Task: estimate the DFT-r2SCAN result for Mg-Hf co-doped wurtzite AlN with 4.17% Mg and 4.17% Hf on the cation sites (σ = 0, monodomain, single SQS configuration, Al44Mg2Hf2N48) (remark: the same calculation in r2SCAN+rVV10 missed its lab check).
Answer: piezoelectric tensor component d33 6.5 pm/V, piezoelectric tensor component d31 -2.6 pm/V, piezoelectric tensor component d15 -2.6 pm/V and effective piezoelectric coefficient d33,f of a clamped film along c 4.82 pm/V

Q: What does DFT-PBEsol give for wurtzite ZnO with Hf on 4.17% of the cation sites and compensating vacancies on 4.17% of the cation sites (stress-free, one quasi-random Zn44Hf2O48 cell, single domain) (remark: the same calculation in r2SCAN+rVV10 missed its lab check; the gap is narrow, which makes responses unsure)?
A: The piezoelectric tensor component d33 is 14.0 pm/V, the piezoelectric tensor component d31 is -6.7 pm/V, the piezoelectric tensor component d15 is -13.8 pm/V and the effective piezoelectric coefficient d33,f of a clamped film along c is 5.94 pm/V.

Q: What does DFT (LDA) give for polar orthorhombic HfO2 (Pca2₁) with N on 3.12% of anion sites, charge-compensated by vacancies on 1.56% of O sites (0 GPa, relaxed Hf32O61N2 supercell, single domain, 1-axis on the long axis, 3-axis on the polarization vector as defined from cubic fluorite) (remark: not checked against measurements)?
A: The piezoelectric tensor component d33 is -1.8 pm/V, the piezoelectric tensor component d31 is -1.2 pm/V, the piezoelectric tensor component d32 is -1.8 pm/V, the piezoelectric tensor component d15 is -1.1 pm/V, the piezoelectric tensor component d24 is 7.6 pm/V and the effective piezoelectric coefficient d33,f of a clamped film along c is -2.82 pm/V.

Q: What does DFT-PBEsol give for Pca2_1 Hf0.5Zr0.5O2:(Y,Gd) with 6.25% Y and 6.25% Gd on the cation sublattice and 3.12% charge-compensating V_O on the O sublattice (no applied stress, random alloy modelled by one Hf14Zr14Y2Gd2O62 SQS, single-domain, axis convention: 1 the longest axis, 3 parallel to P on the fluorite-referenced branch) (remark: not checked against measurements)?
A: The piezoelectric tensor component d33 is -1.2 pm/V, the piezoelectric tensor component d31 is 3.2 pm/V, the piezoelectric tensor component d32 is -3.7 pm/V, the piezoelectric tensor component d15 is 4.6 pm/V, the piezoelectric tensor component d24 is 11.1 pm/V and the effective piezoelectric coefficient d33,f of a clamped film along c is -1.59 pm/V.

Task: estimate the r2SCAN+rVV10 result for Zn-Si co-doped wurtzite Al0.67Sc0.33N with 2.08% Zn and 2.08% Si on the cation sites (σ = 0, monodomain, single SQS configuration, Al30Sc16SiZnN48) (remark: this method missed its lab check).
Answer: piezoelectric tensor component d33 22.3 pm/V, piezoelectric tensor component d31 -8.1 pm/V, piezoelectric tensor component d15 -2.5 pm/V and effective piezoelectric coefficient d33,f of a clamped film along c 12.08 pm/V

Q: What does r2SCAN+rVV10 give for wurtzite AlN with compensating vacancies on 2.08% of the cation sites and compensating vacancies on 2.08% of the N sites (stress-free, Al47N47 cell, single domain)?
A: The piezoelectric tensor component d33 is 6.1 pm/V, the piezoelectric tensor component d31 is -2.5 pm/V, the piezoelectric tensor component d15 is -2.7 pm/V and the effective piezoelectric coefficient d33,f of a clamped film along c is 4.60 pm/V.

Q: What does r2SCAN+rVV10 give for Pca2_1 HfO2:(La,Y) with 6.25% La and 6.25% Y on the cation sublattice and 3.12% charge-compensating V_O on the O sublattice (no applied stress, random alloy modelled by one Hf28La2Y2O62 SQS, single-domain, axis convention: 1 the longest axis, 3 parallel to P on the fluorite-referenced branch) (remark: not checked against measurements)?
A: The piezoelectric tensor component d33 is -1.8 pm/V, the piezoelectric tensor component d31 is 1.4 pm/V, the piezoelectric tensor component d32 is -2.9 pm/V, the piezoelectric tensor component d15 is 0.7 pm/V, the piezoelectric tensor component d24 is 12.4 pm/V and the effective piezoelectric coefficient d33,f of a clamped film along c is -2.41 pm/V.

Q: What does DFT (LDA) give for wurtzite-type GaN with dysprosium substituted on 16.7% of the cation sites (σ = 0, monodomain, single SQS configuration, Ga40Dy8N48) (remark: the same calculation in r2SCAN+rVV10 missed its lab check)?
A: The piezoelectric tensor component d33 is 7.3 pm/V, the piezoelectric tensor component d31 is -3.4 pm/V, the piezoelectric tensor component d15 is -4.6 pm/V and the effective piezoelectric coefficient d33,f of a clamped film along c is 4.56 pm/V.

Task: estimate the DFT-HSE06 result for wurtzite AlN with Be on 8.33% of the cation sites and Hf on 8.33% of the cation sites (stress-free, one quasi-random Al40Be4Hf4N48 cell, single domain) (remark: the same calculation in r2SCAN+rVV10 missed its lab check).
Answer: piezoelectric tensor component d33 8.1 pm/V, piezoelectric tensor component d31 -3.3 pm/V, piezoelectric tensor component d15 -2.4 pm/V and effective piezoelectric coefficient d33,f of a clamped film along c 5.45 pm/V

Task: estimate the DFT-PBEsol result for Nb-doped polar orthorhombic (Pca2_1) ZrO2 with Nb on 12.5% of the cation sites and compensating vacancies on 3.12% of the cation sites (no applied stress, random alloy modelled by one Zr27Nb4O64 SQS, single-domain, axis convention: 1 the longest axis, 3 parallel to P on the fluorite-referenced branch) (remark: not checked against measurements).
Answer: piezoelectric tensor component d33 -4.6 pm/V, piezoelectric tensor component d31 -6.3 pm/V, piezoelectric tensor component d32 -5.6 pm/V, piezoelectric tensor component d15 -5.0 pm/V, piezoelectric tensor component d24 6.0 pm/V and effective piezoelectric coefficient d33,f of a clamped film along c -7.70 pm/V

Task: estimate the DFT (LDA) result for wurtzite AlN with Mg on 12.5% of the cation sites and Zr on 12.5% of the cation sites, with the dopants confined to every second basal plane (stress-free, Al36Mg6Zr6N48 cell, single domain) (remark: the same calculation in r2SCAN+rVV10 missed its lab check).
Answer: piezoelectric tensor component d33 11.2 pm/V, piezoelectric tensor component d31 -4.5 pm/V, piezoelectric tensor component d15 -4.6 pm/V and effective piezoelectric coefficient d33,f of a clamped film along c 7.19 pm/V

Q: What does DFT-PBEsol give for Pca2_1 HfO2:(Y,Sc) with 3.12% Y and 3.12% Sc on the cation sublattice and 1.56% charge-compensating V_O on the O sublattice (no applied stress, random alloy modelled by one Hf30YScO63 SQS, single-domain, axis convention: 1 the longest axis, 3 parallel to P on the fluorite-referenced branch) (remark: not checked against measurements)?
A: The piezoelectric tensor component d33 is -1.9 pm/V, the piezoelectric tensor component d31 is -2.3 pm/V, the piezoelectric tensor component d32 is -1.8 pm/V, the piezoelectric tensor component d15 is -2.3 pm/V, the piezoelectric tensor component d24 is 7.8 pm/V and the effective piezoelectric coefficient d33,f of a clamped film along c is -3.18 pm/V.

Q: What does r2SCAN+rVV10 give for polar orthorhombic (Pca21) ZrO2 with Al on 6.25% of the cation sites and compensating vacancies on 1.56% of the O sites (no applied stress, random alloy modelled by one Zr30Al2O63 SQS, single-domain, axis convention: 1 the longest axis, 3 parallel to P on the fluorite-referenced branch) (remark: not checked against measurements; functionals disagree widely)?
A: The piezoelectric tensor component d33 is -2.1 pm/V and the effective piezoelectric coefficient d33,f of a clamped film along c is -4.19 pm/V.

Q: What does DFT-HSE06 give for Zn-Si co-doped wurtzite GaN with 25% Zn and 25% Si on the cation sites (σ = 0, monodomain, single SQS configuration, Ga24Zn12Si12N48) (remark: the same calculation in r2SCAN+rVV10 missed its lab check)?
A: The piezoelectric tensor component d33 is 2.6 pm/V, the piezoelectric tensor component d31 is -1.3 pm/V, the piezoelectric tensor component d15 is -2.6 pm/V and the effective piezoelectric coefficient d33,f of a clamped film along c is 1.95 pm/V.

Q: What does DFT (LDA) give for wurtzite-type Al0.75Sc0.25N with indium substituted on 16.7% of the cation sites (σ = 0, monodomain, single SQS configuration, Al28Sc12In8N48) (remark: the same calculation in r2SCAN+rVV10 missed its lab check)?
A: The piezoelectric tensor component d33 is 15.4 pm/V, the piezoelectric tensor component d31 is -6.1 pm/V, the piezoelectric tensor component d15 is -4.0 pm/V and the effective piezoelectric coefficient d33,f of a clamped film along c is 8.76 pm/V.

Q: What does DFT-r2SCAN give for Pca2_1 Hf0.5Zr0.5O2:(Y,Sc) with 6.25% Y and 6.25% Sc on the cation sublattice and 3.12% charge-compensating V_O on the O sublattice (no applied stress, random alloy modelled by one Hf14Zr14Y2Sc2O62 SQS, single-domain, axis convention: 1 the longest axis, 3 parallel to P on the fluorite-referenced branch) (remark: not checked against measurements; the polar phase is strongly distorted; functionals disagree widely)?
A: The piezoelectric tensor component d33 is 9.2 pm/V and the effective piezoelectric coefficient d33,f of a clamped film along c is 6.43 pm/V.